DFT results

Sc$_{2}$InAl$_{3}$Mg$_{3}$O$_{12}$ [Cm] | PBEsol | ΔE$_{mix}$ vs. R3m InAlMgO$_{4}$ and R3m ScAlMgO$_{4}$ 11.75 meV per atom